DFT results

filled skutterudite ThFe4P12 by HSE06 -> calculated largest E_g near the Fermi energy 1.165 eV, calculated occupied-unoccupied gap 1.165 eV
Al5N4As [Cm], substitutional Se impurity at the N site (site 1 of 2), sublattice concentration 1/12 by r²SCAN+SOC -> DOS near E_F (about ±0.4 eV) 0.097 states/eV per atom
ordered Sn0.5Ge0.5S2 [I-4] by HSE06 -> ΔE_f -0.4 eV per atom
MnRu2As [Fm-3m], (110) surface, 8.4 Å film by LDA -> electron work function 4.9 eV
niobium molybdenum oxide (NbMoO4) [I-4m2] by r2SCAN -> calculated energy gap 0.0 eV
tungsten ruthenium nickel silicide (WRuNiSi3) [R3m], (11-20) face, 3.9 Å thick film by LDA -> DOS near E_F (about ±0.2 eV) 0.800 states/eV per atom
Ba-Sc-Au compound BaScAu [P4/nmm], (100) face, 14.5 Å thick film by PBEsol -> specific surface energy 0.8 J/m2
Pd-Cu compound Pd3Cu5 [Cmmm], neutral Pd-site vacancy (next to 8 Cu and 4 Pd), supercell of 32 atoms by r2SCAN -> DOS near E_F (about ±0.4 eV) 0.417 states/eV per atom
potassium strontium antimonide (KSrSb) [P63/mmc], (10-10) face, 20.0 Å thick film by LDA -> electron work function 3.9 eV
Zr3NbN3 [Cmcm], (001) surface, 4.6 Å film by r2SCAN -> mean NN distance 2.196 Å, distance between the top and bottom atomic planes of the slab 2.482 Å, shortest interatomic contact 2.164 Å
IrCo2 [P-6m2], (11-20) surface, 7.8 Å film by r2SCAN (remark: not the ground state) -> specific surface energy 2.5 J/m2
epsilon-TaN [P-62m], substitutional Ag impurity at the Ta site (3-fold site), 16.7% Ag-doped by PBEsol -> DOS near E_F (about ±0.4 eV) 0.327 states/eV per atom
Sr-Ir-Rh compound Sr6IrRh [Amm2], neutral Sr-site vacancy (site 4 of 4), supercell of 24 atoms by r2SCAN -> largest atomic shift in the host crystal 0.750 Å
Pt-Cu-Al compound Pt2CuAl [P4/mmm] by SCAN -> DOS near E_F (about ±0.4 eV) 0.205 states/eV per atom
Ga5Al2N5P2 [P1], neutral Al-site vacancy (4-fold site), supercell of 28 atoms by r²SCAN+D3(BJ) (remark: doubtful: the moment doesn't fit the electron count, so bands are partly filled on this k-mesh) -> cell spin magnetic moment 0.500 Bohr magnetons, maximum spin magnetic moment on a single atom 0.162 Bohr magnetons
RuTlOCl4, substitutional S impurity at the Cl site in a sheet, sublattice concentration 1/16 by HISS -> DOS near E_F (about ±0.4 eV) 0.181 states/eV per atom